1. MoTa₆ (112) (C2/m, monoclinic): r2SCAN+rVV10 work function 4.90 eV
2. RhTaP (112) (Pnma, orthorhombic): r2SCAN work function 4.67 eV
3. CaAs₂P (11̄0) (P1̄, triclinic): r2SCAN+rVV10 work function 4.84 eV
4. Y2Ge (P-62m), (10-10) surface: r2SCAN work function 3.02 eV
5. Al₃PtZr₂ (101̄0) (P6₃/mmc, hexagonal): r2SCAN work function 3.70 eV
6. Al₃Hf₄ (101̄1) (P6/mmm, hexagonal): r2SCAN work function 3.93 eV
7. L12 Mn3Sb (Pm-3m), (110) surface: r2SCAN work function 3.74 eV
8. Au₅Sr (202̄1) (P6/mmm, hexagonal): r2SCAN work function 3.86 eV
9. Cu₂Co₃Ce (213̄0) (P6/mmm, hexagonal): RPBE work function 3.22 eV
10. W₅N₆ (112̄2) (P6₃/mcm, hexagonal): r2SCAN work function 4.47 eV
11. Zr4Cu2In5 (C2/m), (100) surface: r2SCAN work function 4.30 eV
12. SnTa₈Ti₇C₁₆ (013̄) (P1̄, triclinic): r2SCAN work function 3.65 eV
13. Ga₃MgLa (112) (I4̄m2, tetragonal): r2SCAN+rVV10 work function 3.93 eV
14. Ta₃Ge₂ (201) (P4/mbm, tetragonal): PBEsol work function 4.52 eV
15. In₈Se (110) (I4/mmm, tetragonal): r2SCAN work function 3.83 eV
16. Zr3Zn2O (P4132), (211) surface: r2SCAN work function 3.42 eV
17. ReSr₂N₃ (111̄) (C2/c, monoclinic): r2SCAN work function 2.51 eV
18. Ni₅Y₂B₄ (001) (C2/m, monoclinic), NSP calculation: r2SCAN work function 2.78 eV
19. Pd₅Si (111̄) (C2/m, monoclinic): r2SCAN work function 4.67 eV
20. Pd2Ag (I4/mmm), (101) surface: r2SCAN work function 4.75 eV
21. Heusler SnPd₂Tb (110): r2SCAN work function 3.41 eV
22. Pd₂ErGe (100) (Pnma, orthorhombic): r2SCAN work function 3.05 eV
23. GdNi3 (R-3m), (0001) surface: r2SCAN work function 3.05 eV
24. FeV₂Ge (110) (Ama2, orthorhombic): r2SCAN work function 4.14 eV